DFT results

We ran rev-vdW-DF2 on Co substituting for Sc at the coincidence interface of Al3Sc(111) with two sheets of graphene (one solute atom per 0.87 nm², matched at 3:16 surface cells, rotated by 30°, graphene strained by 1.8% and 1.8%) (remark: not checked against measurements; an idealized interface, with no sites tried inside the graphene) and found that its segregation energy from a substitutional site in bulk Al3Sc (negative if bound) (most stable site) is -0.49 eV.